DFT results

an O vacancy with 2 N in place of 2 O beside it near the interface of amorphous SiO2 on amorphous InGaZnO4 (model 2), 0.5 Å into the amorphous InGaZnO4 from interface 2 | TASK (remark: one site in one model; a metastable level in HSE06; the glass itself may hold the carrier; the defect moves or rebonds away from this site; includes a wider rearrangement of the stack; an unsure charge correction; the same calculation in HSE06 missed its lab check) | (+3/+2) charge transition level above the VBM of amorphous InGaZnO₄: 0.58 eV